First-principles data

## a Si dangling bond (backed by three Si) near the interface of HfO2/SiO2 on Si(001), 0.6 Å into the Si from interface 4, the lower (001) face of Si against SiO2, total charge 0, reaction: Si-H + H2O → Si-OH + H2
HSE06 results
remark: one path at one site in one model; an end point may not be fully relaxed; the path dips below its start; not checked against measurements
reactant-state energy measured from the neutral passivated site and a gas-phase H<sub>2</sub>O molecule at infinite separation: 0.43 eV

## Si dangling bond back-bonded to two O atoms and one Si atom near the SiO<sub>2</sub>/Si<sub>0.75</sub>Ge<sub>0.25</sub>(110) interface (Si<sub>0.75</sub>Ge<sub>0.25</sub> strained to Si), 1.4 Å into the amorphous SiO2 from interface 1, total charge 0, reaction: Si-H + H2O → Si-OH + H2
r²SCAN results
remark: one path at one site in one model; not checked against measurements
reactant-state energy measured from the neutral passivated site and a gas-phase H<sub>2</sub>O molecule at infinite separation: -0.42 eV
TS energy vs. isolated neutral passivated site + H<sub>2</sub>O(g): 1.23 eV

## near-interface Si dangling bond with two C and one N back-bonds at nitrided SiO$_{2}$ on 4H-SiC(11$\bar{2}$0), 0.6 Å into the 4H-SiC from interface 2, total charge 0, reaction: Si-H + H2O → Si-OH + H2
HISS results
remark: one path at one site in one model; an end point may not be fully relaxed; not checked against measurements
reactant-state energy measured from the neutral passivated site and a gas-phase H<sub>2</sub>O molecule at infinite separation: 1.27 eV
TS energy vs. isolated neutral passivated site + H<sub>2</sub>O(g): 1.99 eV
final-state energy minus the summed energies of the separate neutral passivated site and gas-phase H<sub>2</sub>O molecule: -0.64 eV